Calculated properties

At the DFT (r2SCAN) level, AcRuSi3 in I4mm, tetragonal shows a computed band-gap energy of 0.0 eV.

According to hybrid DFT (HSE06), Li3RhF6 in R3, rhombohedral has a computed band-gap energy of 4.7 eV.

According to DD-r2SCANH with spin-orbit coupling, scheelite-type BaWO4 in I41/a has a computed band-gap energy of 7.9 eV.

At the DFT (r2SCAN) level, PtRh2Te2 in Cmcm shows a computed band-gap energy of 0.0 eV.